DFT results

r²SCAN ΔSCF on r²SCAN+rVV10 geometries predicts that a surface O atom (bonded to 2 Al, and to C of the adsorbate; 0.3 Å above the adsorbate-free surface's top heavy atom) beside intact adsorbed hexafluoroacetylacetone (enol) on bare alpha-Al₂O₃ (0001) (surface coverage 0.73 nm⁻²) (remark: its lab check passed, but had no case like this; at best metastable, as a reacted form is lower; a bond of the surface opens) has an O 1s core-electron binding energy (CEBE) from the adsorbate-free substrate's vacuum level on a scale anchored to one measured line of 537.41 eV, an O 1s CLS relative to the substrate component of 2.07 eV, an initial-state O 1s chemical shift referenced to the substrate signal of 1.96 eV and a final-state term of ΔEB(O 1s) relative to the substrate peak of 0.11 eV. HSE06 on r²SCAN geometries gives interstitial Na in amorphous InGaZnO₄ (EF = Eg/2 above the VBM) (remark: not checked against measurements; a learned potential made the glass) a stable charge state q of 1 e. LAK on r²SCAN geometries predicts that an O atom (bonded to 2 In and 1 Zn; 3.06 Å from the defect) at interstitial H (charge -1; as a hydroxyl; nearest metals Ga at 2.5 Å, In at 2.8 Å, Zn at 2.8 Å, Zn at 3.2 Å and Ga at 3.3 Å) in amorphous oxide with a metal composition of In:Ga:Zn = 3:1:2 (remark: such values missed their lab check; a learned potential made the glass; it may ionize in a larger cell; metals trap two of the electrons, and in HSE06 such forms are almost never as stable as charge +1) has a ¹⁷O C_Q of -4.59 MHz. PBEsol on rescaled r²SCAN geometries predicts that a self-supporting film (orientation (101), thickness 0.59 nm) of moly disilicide (space group I4/mmm, #139) (6 atomic layers thick, terminated on each side by Si 0.99 Å above the next Mo plane before relaxation, ordered top-side Cl adsorption at 7.4×10¹⁴ atoms/cm²) has a density of states at the Fermi energy per conductor atom of 0.314 states/(eV atom). harmonic transition-state theory on rev-vdW-DF2 gives conversion of surface-bound cyclo[CH(O)CHCHCHCH] to cyclo[CCHCH(O)CHCH] by O adatoms, with OH* as co-product, on Ir(211) (remark: this method missed its lab check on barriers; a much lower path may exist) a log10 of the site-normalized forward rate constant in s⁻¹ at unit coverages, 200 °C of -7.8, a log10 of the site-normalized forward rate constant in s⁻¹ at unit coverages, 300 °C of -4.2, a log10 of the site-normalized forward rate constant in s⁻¹ at unit coverages, 400 °C of -1.6 and a log10 kb (s⁻¹ per site, unit coverages) at 300 °C of 1.3. LAK + defect scattering theory gives Re on Al's site in Re2Al (space group I4/mmm) (remark: not checked against measurements) an isotropic average of the dilute-limit defect resistivity per at.% of 24.6 μΩ cm per at.%. r²SCAN+rVV10 on r²SCAN geometries gives La dissolved interstitially in low-k organosilicate glass (SiCOH) with two CH3 groups for every three Si (+1 charge state, Fermi level at the middle of the gap, averaged over supercells using the most stable site in each) (remark: not checked against measurements; the glass is a bond-switching model) a dissolution energy relative to bulk La of -1.15 eV and an E_sol vs. isolated La atom of -5.37 eV. r2SCAN gives an O atom (bonded to 3 Ga; 3.68 Å from the defect) at interstitial H (charge -1; as H on metal; nearest metals Ga at 1.5 Å, Ga at 1.8 Å, Ga at 3.0 Å, Ga at 3.1 Å and Ga at 3.2 Å) in amorphous Ga-Zn oxide (Ga:Zn = 5:1) (remark: not checked against measurements; a learned potential made the glass; usually not the lowest form at this charge; without the cell's charged background, about 0.2 eV higher per unit of positive charge; with the core hole its sign may differ) an initial-state O 1s core-level shift (CLS) from the mean O binding energy in the defect-free film of -0.33 eV and a change in the atom's initial-state O 1s binding energy on introducing the defect of -0.30 eV. r2SCAN predicts that an In atom (neighbours O at 2.10, 2.11, 2.12, 2.14, 2.15 and 2.51 Å; nearest metal Zn at 3.09 Å; 3.1 Å from the defect) at interstitial H (charge +1; as a hydroxyl; nearest metals In at 2.5 Å, In at 2.7 Å, Ga at 2.7 Å, Ga at 2.9 Å and In at 3.1 Å) in InGaZnO₄ in the amorphous phase (remark: not checked against measurements; a learned potential made the glass; without the cell's charged background, about 0.2 eV higher per unit of positive charge; with the core hole its sign may differ) has an initial-state In 1s core-level shift (CLS) from the mean In binding energy in the defect-free film of -0.07 eV and a change in the atom's initial-state In 1s binding energy on introducing the defect of 0.35 eV. r2SCAN predicts that a defect pair of a substitutional N impurity at the O site and a substitutional Sn impurity at the Zn site (NO–SnZn) in wurtzite zinc monoxide (net charge +1 e) has a mean Bader charge per atom for 3 Zn atoms lying 2.5 Å from the defect center of 1.23 e, a Bader charge of one O atom 2.5 Å from the defect center of -1.27 e, a mean Bader charge per atom for 2 O atoms lying 2.6 Å from the defect center of -1.27 e, a Bader charge of one O atom 3.0 Å from the defect center of -1.28 e, a Bader charge of one Zn atom 3.1 Å from the defect center of 1.27 e and a mean Bader charge per atom for 3 O atoms lying 3.4 Å from the defect center of -1.27 e. DLPNO-CCSD(T)/CBS//B3LYP-D4 plus ωB97M-V/SMD solvation predicts that the aqueous cleavage of the Si-Si bond of SiH(SiH3)2-SiH3 (a cluster model of silicon) by water (3 further explicit waters, in pure water, direct path with no adduct) (remark: this method missed its lab check) has a Δ‡G at 25 °C (greatest increase from the reactants or any preceding local minimum) of 157.1 kJ/mol and a log10 of the reaction rate per bond in 1/s from the Eyring equation for pure water at 25 °C of -14.7. HISS gives interstitial H near the interface of amorphous Al2O3 on amorphous InGa3Zn2O8 (5.5 Å into the amorphous InGa3Zn2O8 from interface 2, bonded to 1 O at charge +1, bonded to 2 Ga at charge -1) (remark: one site in one model; a metastable level in HSE06; the same calculation in HSE06 missed its lab check) a Fermi level above the amorphous InGa₃Zn₂O₈ VBM at which charge states 0 and -1 have equal formation energy of 2.16 eV.